Calculated properties

| Crystal | Method | Mo-Br distance (reacting bond in the first reactant) [Å] | Mo-Br Mayer bond order (reacting bond in the first reactant) | Hirshfeld charge on the Mo in the first reactant [e] | H-O distance (reacting bond in the second reactant) [Å] | H-O Mayer bond order (reacting bond in the second reactant) |
|---|---|---|---|---|---|---|
| the gas-phase protolysis MoBr4 + H2O2 → Mo(OOH)Br3 + HBr | ωB97X-D3(BJ) | 2.36 | 1.17 | 0.49 | 0.97 | 0.98 |